formula	symmetry	case	theory	remark	principal ⁷Li hyperfine value (smallest in size) [MHz]	principal ⁷Li hyperfine value (middle in size) [MHz]	principal ⁷Li hyperfine value (largest in size) [MHz]
wurtzite aluminium nitride	-	Li-Ge pair (Li_Al–Ge_Al), charge +1, spin 1, about C1 symmetry, nucleus: Li with 4 N at 1.90 to 2.30 Å, part of the defect, 2.17 Å from the atom with the most spin	hybrid DFT (HSE06)	the ground state is unsure	0.09	-1.56	-5.67
InGaZnO4	P2/m	Hf on In's site next to Li on Zn's site, Ga and Zn ordered in rows, charge +1, spin 1/2, on the In site with 6 O at a mean 2.19 Å, about C1 symmetry, nucleus: Li with 5 O at 1.93 to 2.23 Å, part of the defect, 2.14 Å from the atom with the most spin	hybrid DFT (HSE06)	-	2.13	-3.92	-4.65